Calculated properties

V(Pd)^{0} in CoPd2Ni9 in P4/mmm, No. 123 (48-atom cell) was studied in BEEF-vdW, where its DOS near E_F (about ±0.4 eV) equals 1.410 states/eV per atom, its DOS spin polarization near E_F equals -69.69 %, its total spin moment per cell equals 32.24 μ_B and its largest on-site spin moment equals 1.839 μ_B.
Within DFT-PBEsol, Hf3Pt in Pm-3n is found to have a DOS near E_F (about ±0.4 eV) of 1.033 states/eV per atom.
Pd6NiAg in P4/mmm, No. 123 was studied in DFT-HSE06, where its DOS near E_F (about ±0.4 eV) equals 0.462 states/eV per atom, its DOS spin polarization near E_F equals -51.54 % and its largest on-site spin moment equals 1.457 μ_B.
As(i)^{0} in InGa3N2As2 in Pm, No. 6 (32-atom cell) was studied in DFT (LDA), where its DOS near E_F (about ±0.4 eV) equals 0.164 states/eV per atom.
Ba4FeCuO4F4 in Cmmm, No. 65 was studied in N12, where its DOS near E_F (about ±0.4 eV) equals 0.167 states/eV per atom and its largest on-site spin moment equals 2.709 μ_B.
LaYMn4Si4 in P4/mmm was studied in SCAN+rVV10, where its DOS near E_F (about ±0.4 eV) equals 0.562 states/eV per atom, its DOS spin polarization near E_F equals -34.91 % and its largest on-site spin moment equals 2.486 μ_B.
Mg3Sc4 in Fmmm was studied in DFT-PBEsol, where its DOS near E_F (about ±0.4 eV) equals 1.211 states/eV per atom.
Within DFT-r2SCAN, Pb(Al) (next to 6 Al and 8 Ru) in Ru3CuAl4 in Pmmm, No. 47 (1 in 16) is found to have a DOS near E_F (about ±0.4 eV) of 0.267 states/eV per atom.
Within GFN1-xTB (tight binding), TaW4S9Te in R3m, No. 160 is found to have a DOS near E_F (about ±0.4 eV) of 0.289 states/eV per atom.
V(Pd)^{0} in HfRhPdSn in F-43m, No. 216 (32-atom cell) was studied in DFT-HSE06, where its DOS near E_F (about ±0.4 eV) equals 0.458 states/eV per atom.
In(V) (site 1 of 3) in HfV3O8 in Pmmm, No. 47 (1 in 9) was studied in DFT-r2SCAN, where its DOS near E_F (about ±0.4 eV) equals 0.294 states/eV per atom, its DOS spin polarization near E_F equals 98.52 %, its total spin moment per cell equals 7 μ_B and its largest on-site spin moment equals 0.996 μ_B.
A vanadium dopant on a Ti site in TiNi7 in Fm-3m, No. 225 (1 in 4) was studied in DFT-r2SCAN, where its DOS near E_F (about ±0.4 eV) equals 0.956 states/eV per atom, its DOS spin polarization near E_F equals -62.69 %, its total spin moment per cell equals 11.61 μ_B and its largest on-site spin moment equals 0.972 μ_B.